ωB97M-V//ωB97X-D3(BJ) run on the gas-phase dissociation CF3OCHF2⁺ → CHF2O + CF3⁺, parent molecule: difluoromethyl trifluoromethyl ether (remark: not checked against measurements; the ion is at best metastable) finished: dissociation energy at 0 K = 0.81 eV
ωB97M-V//ωB97X-D3(BJ) run on gas-phase dissociation RuCpEt(CO)⁺ → RuEt(CO) + Cp⁺ (remark: not checked against measurements) finished: dissociation energy at 0 K = 5.38 eV
ωB97M-V//ωB97X-D3(BJ) run on unimolecular decomposition of NbCl⁻ to Nb and Cl⁻ in vacuum (remark: not checked against measurements; a ground state's spin is unsure) finished: dissociation energy at 0 K = 1.96 eV
ωB97M-V//ωB97X-D3(BJ) run on the gas-phase dissociation InMe2Cl⁺ → InMeCl⁺ + CH3 (remark: not checked against measurements) finished: dissociation energy at 0 K = 0.66 eV
ωB97M-V//ωB97X-D3(BJ) run on the gas-phase dissociation Ta(SH)5⁺ → Ta(SH)4 + SH⁺ (remark: not checked against measurements) finished: dissociation energy at 0 K = 4.37 eV
ωB97M-V//ωB97X-D3(BJ) run on the gas-phase dissociation Nb(NtBu)(NEt2)2⁺ (rearranged) → Nb(NtBu)(NEt2)⁺ (rearranged) + NEt2 (remark: not checked against measurements) finished: dissociation energy at 0 K = 3.70 eV
ωB97M-V//ωB97X-D3(BJ) run on GeH2 + CO⁺ product channel in the gas-phase dissociation of GeH2(CO)⁺ (remark: not checked against measurements) finished: dissociation energy at 0 K = 6.33 eV
ωB97M-V//ωB97X-D3(BJ) run on gas-phase reaction HfClBr2⁻ → HfBr2⁻ + Cl (remark: not checked against measurements) finished: dissociation energy at 0 K = 5.07 eV
ωB97M-V//ωB97X-D3(BJ) run on loss of F⁻ from gaseous FeOF⁻ to give FeO (remark: not checked against measurements) finished: dissociation energy at 0 K = 4.12 eV
ωB97M-V//ωB97X-D3(BJ) run on gas-phase dissociation AcOtBu⁻ (in loosely held pieces) → (CH3)3COCO⁻ + CH3, parent molecule: tert-butyl acetate (remark: not checked against measurements; the ion is at best metastable) finished: dissociation energy at 0 K = 2.43 eV
ωB97M-V//ωB97X-D3(BJ) run on gas-phase dissociation Ta(NtBu)H3⁻ → Ta(NtBu)H2 + H⁻ (remark: not checked against measurements) finished: dissociation energy at 0 K = 3.47 eV
ωB97M-V//ωB97X-D3(BJ) run on gas-phase dissociation ZnCl(hmds)⁺ → ZnCl⁺ + hmds, hmds: bis(trimethylsilyl)amido (remark: not checked against measurements) finished: dissociation energy at 0 K = 4.51 eV
ωB97M-V//ωB97X-D3(BJ) run on the gas-phase dissociation Pt(MeCp)Me3⁻ (rearranged) → PtMe3 + MeCp⁻ (remark: not checked against measurements) finished: dissociation energy at 0 K = 1.89 eV
ωB97M-V//ωB97X-D3(BJ) run on the gas-phase dissociation IrH2Cl2⁻ → IrH2Cl⁻ + Cl (remark: not checked against measurements) finished: dissociation energy at 0 K = 3.83 eV
ωB97M-V//ωB97X-D3(BJ) run on gas-phase dissociation YCl2(SMe)⁻ → YCl(SMe) + Cl⁻ (remark: not checked against measurements) finished: dissociation energy at 0 K = 3.11 eV
ωB97M-V//ωB97X-D3(BJ) run on gas-phase dissociation InMe2(hfac)⁻ → InMe(hfac)⁻ + CH3, hfac: hexafluoroacetylacetonato (remark: not checked against measurements) finished: dissociation energy at 0 K = 2.24 eV
ωB97M-V//ωB97X-D3(BJ) run on loss of H⁻ from gaseous GeHI⁻ to give GeI (remark: not checked against measurements) finished: dissociation energy at 0 K = 3.49 eV
ωB97M-V//ωB97X-D3(BJ) run on loss of F⁻ from gaseous RuO2F⁻ to give RuO2 (remark: not checked against measurements) finished: dissociation energy at 0 K = 3.74 eV
ωB97M-V//ωB97X-D3(BJ) run on gas-phase reaction IF2⁻ → IF⁻ + F (remark: not checked against measurements) finished: dissociation energy at 0 K = 3.94 eV
ωB97M-V//ωB97X-D3(BJ) run on gas-phase dissociation WO2(OiPr)2⁻ → WO2(OiPr) + OiPr⁻ (remark: not checked against measurements) finished: dissociation energy at 0 K = 3.94 eV
ωB97M-V//ωB97X-D3(BJ) run on gas-phase dissociation As(tBu)Cl2⁺ → AsCl2 + tBu⁺ (remark: not checked against measurements) finished: dissociation energy at 0 K = 0.29 eV
ωB97M-V//ωB97X-D3(BJ) run on dissociation of gas-phase ReOF3⁺ into ReF3⁺ and O (remark: not checked against measurements) finished: dissociation energy at 0 K = 5.26 eV
ωB97M-V//ωB97X-D3(BJ) run on Ru(CO)(PF3) + CO⁺ product channel in the gas-phase dissociation of Ru(CO)2(PF3)⁺ (remark: not checked against measurements; a ground state's spin is unsure) finished: dissociation energy at 0 K = 8.66 eV
ωB97M-V//ωB97X-D3(BJ) run on the gas-phase dissociation ScOBr⁻ → ScBr + O⁻ (remark: not checked against measurements; unsure, as CCSD(T) disagrees; a ground state's spin is unsure) finished: dissociation energy at 0 K = 6.86 eV